{"compound": "a-Si₃N₄ slab carrying 4.3 F and 4.3 NH per nm² of surface", "system": "etch step (*N)SiF3 + CH3F(g) → *N(CH3) + SiF4(g) (CH3F breaking the last Si-N back bond; once the site has reacted with 2 HF), Si site with initial Si-F bond lengths of 1.57, 1.58 and 1.58 Å and Si-N of 1.67 Å, cleavage of the 1.67 Å bond, 1.16 nm² surface cell", "method": "HSE06-D3(BJ)//r2SCAN+rVV10", "remark": "one patch of a glass that a learned potential made; one site of one small amorphous model; the surface is metastable, as it has a lower form", "computed gap between the highest occupied and lowest unoccupied levels of the thin slab before reaction, including surface states [eV]": 5.08, "slab valence band maximum (VBM) including surface states, relative to vacuum, before reaction [eV]": -6.86, "E_LUMO (slab, before reaction, vs. vacuum) [eV]": -1.79, "computed thin-slab bandgap (transition state, surface states included) [eV]": 1.78}
{"compound": "bare (100) surface of MgO", "system": "etch step *MgCl + HCl(g) → *MgCl-Cl + H (on 1 O) (HCl splitting its H-Cl bond; once the site has reacted with 1 HCl), 1.41 nm² surface cell", "method": "HSE06-D3(BJ)//r2SCAN+rVV10", "computed gap between the highest occupied and lowest unoccupied levels of the thin slab before reaction, including surface states [eV]": 4.89, "slab valence band maximum (VBM) including surface states, relative to vacuum, before reaction [eV]": -6.98, "E_LUMO (slab, before reaction, vs. vacuum) [eV]": -2.09}
{"compound": "AlN(0001) with ¾ ML of F (1 ML = one per top Al)", "system": "etch step *AlF + HCl(g) → *AlF-Cl + H (on 1 N), where Cl is shared with Al (HCl splitting its H-Cl bond), at a site with one Al that starts bonded to F at 1.67, N at 1.91, N at 1.93 and N at 1.93 Å, 1.00 nm² cell", "method": "r2SCAN+rVV10", "remark": "one edge is a state of the slab's back; the polar slab has an unscreened field", "computed gap between the highest occupied and lowest unoccupied levels of the thin slab before reaction, including surface states [eV]": 3.46}
{"compound": "α-Al₂O₃(0001) after chlorination, with 5.1 terminal Cl/nm² and 5.1 bridging OH/nm²", "system": "reaction O-H* + AlCl3 → O-AlCl2* + HCl (first ligand exchange), 1.37 nm² supercell", "method": "r2SCAN+rVV10", "computed gap between the highest occupied and lowest unoccupied levels of the unreacted thin slab (surface states included) [eV]": 5.96, "computed HOMO–LUMO gap of the thin slab after reaction (including surface states, any gaseous by-product removed) [eV]": 5.46}
{"compound": "α-cristobalite SiO2(101) with 4.9 single silanols per nm²", "system": "reaction Mg-O-H* + SiMe3(NMe2) → Mg-O-SiMe3* + HNMe2 (next cycle's ligand exchange; following O-H* + MgCp2 → O-Mg(C5H5)* + CpH and then O-Mg(C5H5)* + H2O → O-Mg(OH)* + CpH; the grafted Mg is bonded to two O and one OH of the surface), 1.63 nm² cell", "method": "HSE06-D3(BJ)//r2SCAN+rVV10", "remark": "the reference surface relaxed to a lower form; the saddle covers only part of the step; the starting fragment isn't quite the equation's", "computed electronic gap of the thin slab model with its surface states in the TS structure [eV]": 5.74}
{"compound": "bare Si0.5Ge0.5(100), with buckled dimers (p(2×2))", "system": "etch step (*Ge)2(*SiF)GeF → the surface without it + GeF2(g) (GeF2 leaving, with its neighbour's F; once the site has reacted with 1 F2), 1.22 nm² cell", "method": "HSE06-D3(BJ)//r2SCAN+rVV10", "remark": "its k-points omit Γ, so the gap may be too wide; one random arrangement of the alloy", "computed gap between the highest occupied and lowest unoccupied levels of the thin slab before reaction, including surface states [eV]": 1.04, "slab valence band maximum (VBM) including surface states, relative to vacuum, before reaction [eV]": -5.90, "E_LUMO (slab, before reaction, vs. vacuum) [eV]": -4.86}
{"compound": "GaN(101̄0) passivated with a single NH₂ on every outermost Ga and a single H on every outermost N", "system": "etch step *NH + HI(g) → I (held as an anion, near the surface but with no covalent bond to it) + *NH-H (HI splitting its H-I bond), 0.99 nm² surface cell", "method": "HSE06-D3(BJ)//r2SCAN+rVV10", "computed gap between the highest occupied and lowest unoccupied levels of the thin slab before reaction, including surface states [eV]": 3.57, "slab valence band maximum (VBM) including surface states, relative to vacuum, before reaction [eV]": -5.74, "E_LUMO (slab, before reaction, vs. vacuum) [eV]": -2.17}
{"compound": "Ge(111), with one H on each top Ge atom", "system": "etch step (*Ge)SiI3 + HF(g) → *GeH + SiI3F(g) (HF breaking the last Si-Ge back bond), 1.25 nm² cell", "method": "HSE06-D3(BJ)//r2SCAN+rVV10", "remark": "its k-points omit Γ, so the gap may be too wide", "computed gap between the highest occupied and lowest unoccupied levels of the thin slab before reaction, including surface states [eV]": 1.82, "slab valence band maximum (VBM) including surface states, relative to vacuum, before reaction [eV]": -5.10, "E_LUMO (slab, before reaction, vs. vacuum) [eV]": -3.28, "computed thin-slab bandgap (transition state, surface states included) [eV]": 1.62, "computed HOMO–LUMO gap of the thin slab after the step (including surface states, any gaseous product removed) [eV]": 1.82, "vacuum-aligned highest occupied level of the product slab, free of gaseous products [eV]": -4.87}
{"compound": "clean (110) surface of InP", "system": "reaction Ga(CH3)3(g) → Ga(CH3)2* + CH3* (dissociative adsorption; Ga(CH3)2 goes to the P atom and CH3 to the In atom) at two top atoms that face each other across a trough (bare In and bare P), 1.47 nm² supercell", "method": "HSE06-D3(BJ)//r2SCAN+rVV10", "remark": "its k-points omit Γ, so the gap may be too wide", "computed gap between the highest occupied and lowest unoccupied levels of the unreacted thin slab (surface states included) [eV]": 2.37, "highest occupied orbital energy E_HOMO of the unreacted slab (vacuum level at zero) [eV]": -5.83, "pre-reaction slab LUMO (vs. vacuum) [eV]": -3.46, "computed electronic gap of the thin slab model with its surface states in the TS structure [eV]": 2.39, "computed thin-slab band gap including surface states with the products adsorbed [eV]": 2.36}